We ran HSE06 on r2SCAN geometries on an In atom (neighbours O at 2.11, 2.13, 2.13 and 2.19 Å; nearest metal In at 3.25 Å; 2.06 Å from the defect) with the most spin in its sphere at an O vacancy (charge +1; the missing O was bonded to 4 In; nearest metals In at 2.1 Å, In at 2.1 Å, In at 2.4 Å, In at 2.4 Å and Ga at 3.8 Å) in amorphous In-Ga oxide (In:Ga = 2:1) (remark: not checked against measurements; a learned potential made the glass; it may ionize in a larger cell; this method's Ga and In couplings were 30 to 70% too small in two measured radicals; the isotropic part lacks core polarization) and found that its A_iso(¹¹⁵In) is 1841 MHz, its principal ¹¹⁵In hyperfine coupling constant of least magnitude is 1789 MHz, its principal ¹¹⁵In hyperfine coupling constant of intermediate magnitude is 1791 MHz and its principal value of A(¹¹⁵In) with the largest magnitude is 1943 MHz.
We ran r2SCAN+rVV10//rev-vdW-DF2 on CH3NH2/C54-TiSi2(131) (Si/Ti-terminated, axis convention a < b < c) (remark: the same calculation in rev-vdW-DF2 missed its lab check on binding energies) and found that its harmonic free energy of adsorption at 10 Pa and 200 °C is -0.52 eV, its harmonic free energy of adsorption at 10 Pa and 300 °C is -0.28 eV and its harmonic free energy of adsorption at 10 Pa and 400 °C is -0.05 eV.
When the reaction CCCC* → 2 C2* on Si-terminated NbSi2(10-12) is calculated with harmonic transition-state theory on RPBE//rev-vdW-DF2, the log10(k_1/s⁻¹), forward step, T = 200 °C is -0.8, the log10(k_1/s⁻¹), forward step, T = 300 °C is 1.8, the log10(k_1/s⁻¹), forward step, T = 400 °C is 3.5 and the log10 of the reverse rate coefficient in s⁻¹ per surface site at 300 °C, for unit coverages of the reacting species is 7.9.
When PH3 adsorbed on the α-quartz SiO2 (0001) surface (9.7 geminal silanols nm⁻²) (coverage 0.70 per nm², intact) is calculated with rev-vdW-DF2//r2SCAN+rVV10 (remark: the same calculation in r2SCAN+rVV10 missed its lab check), the ΔE_ads (negative means binding) is -0.20 eV.
We ran HSE06 + transition-state theory with a kT/h prefactor on an O vacancy near the interface of Al2O3 on GaN(0001) (2.7 Å into the amorphous Al2O3 from interface 1, the Ga face, (0001), of GaN against Al2O3, total charge +1, reaction: H in the O vacancy → the vacancy + H on a nearby anion) (remark: one path at one site in one model; not checked against measurements) and found that its log10 of the ZPE-corrected forward rate constant in s⁻¹ at 125 °C is -12.5, its log10 of the ZPE-corrected forward rate constant in s⁻¹ at 400 °C is -1.9, its log10(k_rev/s⁻¹) with zero-point energy correction at 125 °C is 6.9 and its log10(k_rev/s⁻¹) with zero-point energy correction at 400 °C is 9.6.
When an ordered monolayer of the thiol C11H22S (R-SH → RS* + ½ H2, R = undec-10-enyl) on (110) face of bare molybdenum (4.09 molecules per nm², 2 per cell) is calculated with r2SCAN+rVV10 on rev-vdW-DF2 geometries (remark: not checked against measurements), the energy change per molecule on reaction of the gas with the uncoated surface (negative if energy is released) is -3.53 eV and the work function of the bare surface is 4.77 eV.
We ran optB88-vdW//PBE0-D3(BJ) on the gas-phase reaction Ru3(CO)12 → Ru3(CO)11 + CO (remark: the same calculation in ωB97M-V missed its lab check) and found that its Δ_rH(298 K) is 143.1 kJ mol⁻¹.
When an O vacancy at the 180° domain boundary on the (010) plane in polar Pca2₁ Hf0.5Zr0.5O2 (with the tetragonal pattern kept and the polar layers in register, cations ordered in planes that alternate along c, charge 0, defect at (0.25, 0.75, 0.25) of the non-polar parent's cell, 3-fold O site, one defect per 53 Å² of wall) is calculated with PBEsol on r2SCAN+rVV10 geometries (remark: not checked against measurements), the E_bind (defect–wall, positive when attractive) is 0.057 eV and the absolute energy difference between the two domains is 0.012 eV.
When the transition state of the gas-phase reaction HfCpCl3 + cyclo[OSiH2OSiH2OSiH2] → Hf(OSiH2OSiH2OSiH2(cyclo[CHCHCHCHCH]))Cl3 (singlet path; second reactant: a molecular model of a siloxane ring of three Si; surface modeled: silica) is calculated with ωB97X-D3(BJ), the bond-forming Si···C distance is 2.25 Å and the Mayer bond order of the forming Si-C bond is 0.50.
We ran r2SCAN+rVV10 on anatase TiO2 with 1 Er for Ti and 1 interstitial H in 8 formula units (lowest arrangement found, stress-free, space group Cm) (remark: not checked against measurements; 4f levels left out) and found that its calculated band gap E_g is 2.59 eV.
When the gas-phase dissociative electron attachment e⁻ + FeCpCl(CO)2 → FeCpCl(CO)⁻ + CO is calculated with ωB97M-V//ωB97X-D3(BJ) (remark: not checked against measurements; a ground state's spin is unsure), the thermodynamic energy threshold E_thr at 0 K is -0.88 eV.
We ran harmonic transition-state theory on optB88-vdW//rev-vdW-DF2 on the elementary step NCCN* + * → CCN* + N* on Ru(0001) (remark: the same calculation in rev-vdW-DF2 missed its lab check on barriers) and found that its log10(k_1/s⁻¹), forward step, T = 200 °C is 8.1, its log10(k_1/s⁻¹), forward step, T = 300 °C is 8.9, its log10(k_1/s⁻¹), forward step, T = 400 °C is 9.5 and its log10 of the reverse rate coefficient in s⁻¹ per surface site at 300 °C, for unit coverages of the reacting species is -3.4.